gas-phase reaction Ge(OEt)2 → GeH(OEt) + MeCHO; PBE0-D3(BJ) (remark: not checked against measurements); reaction enthalpy at 298 K: 172.3 kJ mol⁻¹; reaction entropy change at 298 K, 1 bar: 175 J/(mol K)
gas-phase reaction Hdmpd → CH3C(CH3)CHCCH2 + CH3, Hdmpd: 2,4-dimethyl-1,3-pentadiene, dmpd: 2,4-dimethylpentadienyl; optB88-vdW//PBE0-D3(BJ); reaction enthalpy at 298 K: 337.7 kJ mol⁻¹
the gas-phase reaction HN(CH3)2 + Si(CH3)(OSiH3)3 → CH4 + Si(OSiH3)3(N(CH3)2), second reactant: a molecular model of a methyl; surface modeled: a low-k organosilicate; PW6B95-D3(BJ)//ωB97X-D3(BJ) (remark: not checked against measurements); enthalpy of reaction at 298 K: -65.6 kJ mol⁻¹
gas-phase reaction Ru(iPr-amd)2(CO)2 + H2 → RuH(iPr-amd)(CO)2 + HiPr-amd, iPr-amd: N,N'-diisopropylacetamidinato; PBE0-D3(BJ) (remark: not checked against measurements); reaction enthalpy at 298 K: 58.2 kJ mol⁻¹; reaction entropy change at 298 K, 1 bar: 118 J/(mol K)
gas-phase reaction SiH3OCH(CH2N(CH3)2)(CH3) → SiHOCH(CH2N(CH3)2)(CH3) + H2; ωB97M-V//PBE0-D3(BJ) in PySCF (remark: not checked against measurements); reaction enthalpy at 298 K: 115.9 kJ mol⁻¹
gas-phase reaction MoO2Br2 + Si(OH)3(Si(OH)3) → Mo(OSi(OH)3)2Br2, second reactant: a molecular model of an oxygen vacancy, which is an Si-Si bond; surface modeled: silica; ωB97M-V//ωB97X-D3(BJ) (remark: not checked against measurements; the new group bends back onto the metal, which a surface may not allow); enthalpy of reaction at 298 K: -333.1 kJ mol⁻¹; molar Gibbs energy change on reaction at 100 °C and a pressure of 1 bar: -257.0 kJ mol⁻¹; molar Gibbs energy change on reaction at 200 °C and a pressure of 1 bar: -235.6 kJ mol⁻¹; molar Gibbs energy change on reaction at 300 °C and a pressure of 1 bar: -214.0 kJ mol⁻¹; molar Gibbs energy change on reaction at 400 °C and a pressure of 1 bar: -192.5 kJ mol⁻¹
the gas-phase reaction PtCl2(CO)2 → PtCl2(CO) + CO; PBE0-D3(BJ) (remark: not checked against measurements); reaction enthalpy at 298 K: 181.2 kJ mol⁻¹; ΔS at 298 K and 1 bar: 159 J/(mol K)
gas-phase reaction BH2OC(CF3)(CHC(CF3)(O)) → BOC(CF3)(CHC(CF3)(O)) + H2; r2SCAN+rVV10//PBE0-D3(BJ) (remark: not checked against measurements); reaction enthalpy at 298 K: 188.7 kJ mol⁻¹
gas-phase reaction Hf(CH3O)(MeCp)2(CH3) + HOSiH2OSiH2OH → Hf(OSiH2OSiH2OH)(CH3O)(MeCp)2 + CH4, second reactant: a molecular model of a pair of neighbouring silanols; surface modeled: silica; PW6B95-D3(BJ)//ωB97X-D3(BJ) (remark: not checked against measurements); enthalpy of reaction at 298 K: -216.2 kJ mol⁻¹
the gas-phase reaction MoO2(Me-amd)2 + H2 → MoO2H(Me-amd) + HMe-amd, Me-amd: N,N'-dimethylacetamidinato; ωB97M-V//PBE0-D3(BJ) (remark: not checked against measurements); reaction enthalpy at 298 K: 61.2 kJ mol⁻¹; ΔGr at 298 K and 1 bar: 39 kJ mol⁻¹; ΔGr at 500 K and 1 bar: 22 kJ mol⁻¹; ΔGr at 700 K and 1 bar: 7 kJ mol⁻¹
the gas-phase reaction MoCl4(PMe3)2 + NH3 → MoCl3(NH2)(PMe3)2 + HCl; ωB97M-V//PBE0-D3(BJ) (remark: not checked against measurements); reaction enthalpy at 298 K: 41.5 kJ mol⁻¹; ΔGr at 298 K and 1 bar: 48 kJ mol⁻¹; ΔGr at 500 K and 1 bar: 52 kJ mol⁻¹; ΔGr at 700 K and 1 bar: 55 kJ mol⁻¹
gas-phase ligand exchange via proton transfer MoCl5 + CH3CH(CH3)OH → Mo(CH3CH(CH3)O)Cl4 + HCl; PW6B95-D3(BJ)//ωB97X-D3(BJ) (remark: the same calculation in ωB97M-V missed its lab check on transition metals' reaction enthalpies); enthalpy of reaction at 298 K: -51.2 kJ mol⁻¹
gas-phase reaction cyclo[CH(SiCl3)CHCHCHCH] → Cp + SiCl3; r2SCAN-D4//PBE0-D3(BJ) (remark: not checked against measurements); reaction enthalpy at 298 K: 285.3 kJ mol⁻¹
SiHI2 + H2O abstraction channel of the gas-phase SiH2I2 + OH reaction; r2SCAN-D4//ωB97X-D3(BJ); enthalpy of reaction at 298 K: -133.9 kJ mol⁻¹
gas-phase reaction AlH2(vinyl) → AlH + C2H4; ωB97M-V//PBE0-D3(BJ) (remark: not checked against measurements); reaction enthalpy at 298 K: 120.2 kJ mol⁻¹; ΔGr at 298 K and 1 bar: 85 kJ mol⁻¹; ΔGr at 500 K and 1 bar: 61 kJ mol⁻¹; ΔGr at 700 K and 1 bar: 38 kJ mol⁻¹
gas-phase conversion of SiH3N(CH3)2 to SiH3OCHO via protonolysis by HCOOH with release of HN(CH3)2; CCSD(T)//ωB97X-D3(BJ); enthalpy of reaction at 298 K: -34.0 kJ mol⁻¹